Simulation summary

[PBE] Ti3Nb2C2N3 [R3m]: a-axis lattice constant = 3.070 angstrom, c-axis length = 37.88 angstrom, ρ = 6.371 g cm⁻³, mean nearest-neighbor separation = 2.166 angstrom, minimum distance from C to its nearest neighbors = 2.145 angstrom, maximum distance from C to its first-shell neighbors = 2.188 angstrom